Calculated properties

[LAK] RuAsP (space group Pmn21), Re substituting for Ru, 1 in 8: theoretical electronic gap between occupied and empty levels = 0.000 eV
[r2SCAN] defect chalcopyrite ZnGa2S4, neutral S vacancy, 35-atom host supercell, chemical potentials taken from the elemental phases: E_form = 3.0 eV
[LDA] RuCu3Al8 intermetallic (space group C222): unit-cell parameter a = 4.869 Å, length of lattice vector b = 8.406 Å, unit cell dimension c = 8.471 Å
[r2SCAN] Al5GaSb6 (space group Cm), Si substituting for Al (site 2 of 3), 6.67% Si: unit-cell parameter a = 7.562 Å, length of lattice vector b = 13.12 Å, unit cell dimension c = 7.556 Å, ⟨d⟩ from the doped site to its 4 NNs = 2.662 Å, volumetric strain based on volume per atom = -0.013 %
[optB88-vdW] Zr3CN2 (space group Immm) (remark: doubtful: it includes the strain energy of another functional's geometry): formation energy per atom = -1.9 eV per atom
[r2SCAN] In2GaSb3 (space group P3m1), neutral Sb vacancy (next to 3 Ga and 1 In), 24-atom cell (remark: doubtful): average DOS within approximately ±0.4 eV of the Fermi level = 0.152 states/eV per atom
[PET-OMat-S (machine-learned potential)] Th2Cu intermetallic (space group I4/mcm), (1 0 1)-oriented surface, 8.9 Å slab: γ_surf = 1.1 J/m²
[PBEsol+D3(BJ)] InGa3Se2S2 (space group P3m1), neutral Se vacancy (site 1 of 2), 32-site supercell (remark: doubtful): theoretical largest Eg near the Fermi energy = 0.353 eV
[PBE] NbMo2 intermetallic (space group P-3m1), (0001)-oriented surface, 5.6 Å slab: γ_surf = 3.1 J/m²
[r2SCAN] Mg4AsBr4Cl (space group P-6): ρ = 3.173 g/cc, ⟨dNN⟩ = 2.578 Å, unit-cell parameter a = 7.652 Å, unit cell dimension c = 5.441 Å, average bond length from Cl to its 3 closest atoms = 2.492 Å, average bond length from Br to its 3 closest atoms = 2.688 Å
[PBEsol] Os2Ru2GeSn3 (space group P1): ρ = 12.81 g/cc, ⟨dNN⟩ = 2.557 Å, unit-cell parameter a = 5.069 Å, length of lattice vector b = 5.081 Å, unit cell dimension c = 5.093 Å, average bond length from Ru to its 13 closest atoms = 2.903 Å
[PBE] HfZr7C3N5 (space group Cm): cell volume per atom = 12 Å³/atom
[PBE] manganese nickel aluminum silicide MnNiAlSi (space group F-43m): formation energy per atom = -0.4 eV per atom
[PET-OMAD-S+D3(BJ) (machine-learned potential)] 1T-SnSSe, isolated sheet, 2-layer: cleavage energy Ecl = 0.6 J/m²
[PET-MAD-S 1.6+D3(BJ) (machine-learned potential)] Sn4S4Te3Se (space group P3m1): cell volume per atom = 27 Å³/atom
[r2SCAN+rVV10] GaAl3AsSb3 (space group R3m), (11-20) surface, 4.3 Å film: electron affinity χ = 3.7 eV